{"compound": "Ru5Ta", "space_group": "Cmmm, no. 65", "method": "optB88-vdW", "remark": "doubtful: it includes the strain energy of another functional's geometry", "energy of formation [eV/atom]": -0.08}
{"compound": "TiBa2LiO6", "space_group": "Fm-3m, no. 225", "method": "vdW-DF-C09", "remark": "doubtful: it includes the strain energy of another functional's geometry", "energy of formation [eV/atom]": -2.59}
{"compound": "SnTiAl4O10", "space_group": "Amm2, no. 38", "method": "DFT (r2SCAN)", "energy of formation [eV/atom]": -2.98}
{"compound": "ordered Ba0.75Sr0.25BrI", "space_group": "I4mm, no. 107", "method": "DFT (r2SCAN)", "energy of formation [eV/atom]": -2.43}
{"compound": "C2V3Mo", "space_group": "P-3m1, no. 164", "method": "DFT (PBEsol)", "energy of formation [eV/atom]": -0.46}
{"compound": "CuV2CS2", "space_group": "P3m1, no. 156", "method": "DFT (LDA)", "remark": "doubtful: it includes the strain energy of another functional's geometry", "energy of formation [eV/atom]": -0.72}
{"compound": "TaScCa2O6", "space_group": "R-3, no. 148", "method": "SevenNet-0 (machine-learned potential)", "energy of formation [eV/atom]": -3.23}
{"compound": "ZrAgAl2", "space_group": "P4/mmm", "method": "MS-PBEl", "energy of formation [eV/atom]": -0.43}